Computed values

Within r²SCAN+rVV10, antipolar o-HfO2 (Pbca) with 6.25% Y cation substitution compensated by 1.56% vacancies on the O sublattice (clamped to the polar phase's (001) plane at -3% biaxial strain, in its own lowest orientation, one quasi-random Hf30Y2O63 cell) is found to have a Bader charge of Y (average) of 2.25 e, a Bader charge of Hf (average) of 2.72 e and a Bader charge of O (average) of -1.37 e. antipolar orthorhombic (Pbca) ZrO2 with Y on 12.5% of the cation sites and compensating vacancies on 3.12% of the O sites (clamped to the polar phase's (001) plane at +2% biaxial strain, in its own lowest orientation, one quasi-random Zr28Y4O62 cell) was studied in r²SCAN+rVV10, where its Bader charge of Y (average) equals 2.25 e, its Bader charge of Zr (average) equals 2.68 e and its Bader charge of O (average) equals -1.36 e.